DFT results

With PBEsol on HSE06 geometries, we obtain for Be replacing B in h-BN (P6₃/mmc) (at the measured lattice, charge 0, spin 1/2, about C2v symmetry, nucleus: B with 3 N at 1.41 to 1.47 Å, 3.95 Å from the atom with the most spin, mean of 2 alike) an a_iso(¹¹B) of -4.40 MHz, a b(¹¹B) (A∥ = a + 2b) of -0.68 MHz, an e²qQ/h for ¹¹B of 3.45 MHz and an atomic spin population (Voronoi partitioning) of -0.003 electrons.